Computed values

YbFe2O4 (R-3m, rhombohedral) was studied in r²SCAN0, where its lattice parameter a equals 3.452 Å and its c-axis length equals 24.718 Å. In the lab, it shows a = 3.455 Å (YbFe2O4 type, single crystal, X-ray diffraction).